Sn2AsTe (R-3m), (11-20) surface, 6.3 Å film
functional: PBEsol
computed band gap: 0.0 eV

roquesite (CuInS2), Cr atom occupying an In lattice site (Cr_In), site fraction 1/8
functional: HSE06
computed widest gap in the density of states around E_F: 0.577 eV
computed HOMO-LUMO energy gap ΔE_HL: 0.000 eV
net μ_spin per cell: 3 Bohr magnetons
largest atomic spin magnetic moment: 3.265 Bohr magnetons
measured: undoped CuInS2 (chalcopyrite, I-42d): band gap = 1.54 eV (298 K)

Pd3AuSn (C2/c)
functional: PBEsol
average volume per atom: 16 Å³/atom

ZrPdSi (Pnma), Ni substituting for Si, 1 in 8
functional: vdW-DF-cx
computed HOMO-LUMO energy gap ΔE_HL: 0.000 eV

AuTlBr4 (C2/m), two-dimensional crystal, layer count 3
functional: rVV10
electron affinity: 6.1 eV

LiH2N (C2/c), two-dimensional crystal, layer count 2
functional: MVS
ionisation energy: 4.6 eV

CaHgO2 (C2/m)
functional: HSE06
computed band gap: 3.9 eV

CaRhP (I4_1md)
functional: PBEsol
lowest optical phonon frequency at Γ (imaginary shown as negative): 94.49 cm^-1